{"formula": "Cd4SeTe3", "sg": "P3m1", "xc": "SCAN", "cell volume per atom [Å^3/atom]": 33.2}
{"formula": "Zr3Ge3N8", "sg": "R-3m", "xc": "PW91", "calculated VBM–CBM gap [eV]": 1.19}
{"formula": "monoclinic FeCo3", "sg": "C2/m, no. 12", "xc": "r²SCAN", "density of states within about 0.2 eV of the Fermi energy [states/eV per atom]": 0.689, "Fermi-surface average of v_F [10⁵ m/s]": 3.910, "spin polarization near the Fermi level [%]": -61.92, "largest atomic spin magnetic moment [μ_B]": 2.856}
{"formula": "rhombohedral Cs2ZrBr3I3", "sg": "R3m, no. 160", "case": "(0001) biaxial strain, ε = +2%", "xc": "GGA-PBEsol", "cell volume per atom [Å^3/atom]": 40.5}
{"formula": "tetragonal MgSnO2", "sg": "P4mm, no. 99", "case": "P = 2 GPa", "xc": "PBE+D3(BJ)", "lattice constant a [angstrom]": 3.841, "cell length c [angstrom]": 4.305, "crystal density [g cm⁻³]": 4.575, "avg. NN distance r_NN [angstrom]": 2.049, "average distance from the Mg site to its 4 nearest neighbors [angstrom]": 1.997}
{"formula": "ZrTiSnSe6", "case": "two-dimensional (2D) nanosheet", "xc": "r²SCAN", "ionisation energy [eV]": 6.02}
{"formula": "hexagonal diamond (C)", "case": "P = 8 GPa", "experiment": "C (diamond, Fd-3m): hole mass 1.1 m_e (single crystal, effective mass from Hall data, natural p-type, Hall measurements)", "xc": "PBEsol+D3", "harmonic mean of the directional hole effective masses [m_0]": 0.452}
{"formula": "monoclinic MnPS3", "sg": "C2/m, no. 12", "xc": "PBE0", "total magnetic moment per atom [μB per atom]": 0.00}
{"formula": "orthorhombic ZrSiO4", "sg": "Pnc2, no. 30", "case": "constrained to the ZrTiO4 lattice", "xc": "LDA", "remark": "doubtful", "harmonic mean of the directional hole effective masses [m_0]": 2.307}
{"formula": "tetragonal SnF4", "sg": "I4/mmm, no. 139", "case": "(001) biaxial strain, ε = +1.6%", "xc": "LDA", "harmonic mean of the directional hole effective masses [m_0]": 2.967, "elastic strain energy [meV atom⁻¹]": 5.448, "average in-plane stress (σ_xx + σ_yy)/2 (tensile > 0) [GPa]": 4.805}
{"formula": "tetragonal CoRuAl2", "sg": "P4/mmm, no. 123", "case": "[001] axis strained uniaxially by +1.5%", "xc": "GGA-PBE", "density of states within about 0.2 eV of the Fermi energy [states/eV per atom]": 0.558, "Fermi-surface average of v_F [10⁵ m/s]": 3.917, "elastic strain energy [meV atom⁻¹]": 2.110, "uniaxial stress σ (positive in tension) [GPa]": 3.456}
{"formula": "tetragonal SnS2", "sg": "P42/nmc, no. 137", "xc": "PET-MAD-S 1.6+D3(BJ) (machine-learned potential)", "min. optical phonon freq. at Γ (imag. as negative) [1/cm]": 42.08}